Calculated properties

MACE-MPA-0 (machine-learned potential) run on HfGeO₄ (space group P2₁2₁2) finished: heat of formation = -2.67 eV atom⁻¹
LDA run on Mg3Rh2PdIn3 (space group P-62m), neutral Pd-on-In antisite, 27-atom cell, from the pure elements (remark: doubtful: it includes the strain energy of another functional's geometry) finished: energy of formation = 0.36 eV